We ran transition-state theory on r2SCAN+rVV10 (no better than guessing on published processes) on the initial uptake of HfCl4 with no inhibitor on Ru(0001), with a quarter layer of O in hcp hollows (2×2) versus amorphous SiO2 with 4.1 OH per nm² (precursor gas at 10 Pa) (remark: this method missed its lab check on sticking probabilities; first steps on ideal surfaces, not a film's selectivity; one patch of a glass that a learned potential made; the slab has a lower form; this approach missed its lab check on selectivity; uptake on O-covered Ru may be too high) and found that its log10 of the uptake rate on O-covered Ru over that on SiO2 (150 °C) is 0.0, its log10 of the uptake rate on O-covered Ru over that on SiO2 (250 °C) is 0.0 and its log10 of the uptake rate on O-covered Ru over that on SiO2 (350 °C) is 0.0.